Calculated properties

monoclinic ZrO2 (P21/c), Al on Zr's site next to a vacancy of O, charge +2, spin 1/2, on the O site with 3 Zr at a mean 2.09 Å, about C1 symmetry, nucleus: Zr with 7 O at 2.04 to 2.30 Å, 4.35 Å from the atom with the most spin by r2SCAN on HSE06 geometries => quadrupolar coupling constant of ⁹¹Zr -25.2 MHz, Voronoi spin population of the atom 0.004 electrons
ordered Hf0.5Zr0.5O2 (Pc), carbon–tantalum complex (C_O–Ta_Hf), polar orthorhombic phase, Hf and Zr in alternate (001) planes, charge 0, spin 1/2, on the O site with 2 Hf and 1 Zr at a mean 2.11 Å, about C1 symmetry, nucleus: Zr with 6 O at 2.04 to 2.30 Å and 1 C at 2.26 Å, 2.26 Å from the atom with the most spin by r2SCAN on HSE06 geometries (remark: not checked against measurements; this charge is never the stable one; the sign means little, as η is near 1) => quadrupolar coupling constant of ⁹¹Zr 15.2 MHz
zircon-type ZrSiO4, lanthanum–vacancy complex (La_Zr–V_O), charge +2, spin 1/2, about C1 symmetry, nucleus: Zr with 8 O at 2.05 to 2.31 Å, 2.12 Å from the atom with the most spin by DFT-HSE06 (remark: the defect's images may have set the spin's place) => quadrupolar coupling constant of ⁹¹Zr -21.9 MHz, asymmetry parameter η 0.74, Voronoi spin population of the atom -0.014 electrons, integrated s spin density inside the atomic PAW sphere -0.003 electrons, integrated p spin density inside the atomic PAW sphere -0.001 electrons, integrated d spin density inside the atomic PAW sphere -0.010 electrons